First-principles data

formula	symmetry	case	method	calculated VBM–CBM gap [eV]
Sc4As3Se	Cmmm, #65	on the lattice of Sc4Sb3Se	PBEsol	0.00